Simulation summary

crystal; space group; case; functional; remark; result
Mg₃Zr₂; R3̄m; substitutional Hf on the Zr site (HfZr), site fraction 1/14; DFT-PBEsol; -; substitution energy 0.01 eV
AlBN₂; P4̄m2; neutral vacancy on the Al sublattice (VAl), supercell size: 32 atoms; mBJ; doubtful; "net spin moment of the cell 0.953 μB; largest spin moment on one atom 0.370 μB"
PdNiAuIn; Pmmm; neutral vacancy on the Au sublattice (VAu), 32-atom cell, μ_i = μ_i(pure element); r²SCAN+rVV10; -; formation energy 1.55 eV
Ti₅Te₄; I4/m; substitutional Br on the Te site (BrTe), site fraction 1/12; DFT-r2SCAN; -; substitution energy 0.47 eV